First-principles data

RuAl2 [Fddd], Mn substituting for Ru, 1 in 16
functional: HSE06
substitution energy E_sub: 4.1 eV

cubic Ti2Ni intermetallic [Fd-3m, #227], Ag on the Ni site, 1 of 8 replaced
functional: MACE-MPA-0 (machine-learned potential)
substitution energy E_sub: 1.4 eV